Computed values

| compound | system | functional | remark | solution energy (taking up bixbyite Sm2O3 and giving off monoclinic HfO2) [eV per Sm] | change in the vacuum level difference across the slab relative to the undoped slab (surface closer to the dopants minus surface farther away) [eV] |
|---|---|---|---|---|---|
| vacuum-separated HfO<sub>2</sub> (101) slab containing 6 cation planes and constructed from the tetragonal structure (space group P42/nmc) | indices referred to a 3.6 × 3.6 × 5.2 Å cell, clean surfaces, 2 Sm substituting for Hf and 1 O vacancy per 45 Å² surface cell, dopants in the top cation layer | r²SCAN+rVV10 | not checked against measurements; the doped film is only metastable | -1.071 | -0.21 |